DFT results

compound & space group & theory & remark & surface energy [J/m²] \\
\hline
Ag2STe2 (20-1) surface & C2/m & r²SCAN+rVV10 & - & 0.35 \\
CuRhZr2 (110) surface & Fm-3m & r²SCAN+rVV10 & - & 1.75 \\
N2Zr5 (301) surface & C2/c & r²SCAN & - & 2.13 \\
ordered Ga0.75Al0.25Bi (210) surface & P-43m & r²SCAN & - & 0.53 \\
AgAsCa (100) surface & Pnma & r²SCAN & - & 0.92 \\
EuGe2-type CaSi2 (11-22) surface & - & r²SCAN & - & 0.76 \\
ordered AgTe0.5S1.5 (130) surface & Cc & r²SCAN+rVV10 & perhaps lowered by a distortion & 0.48 \\
GaO9P3 (010) surface & Cc & r²SCAN & perhaps lowered by a distortion & 1.50 \\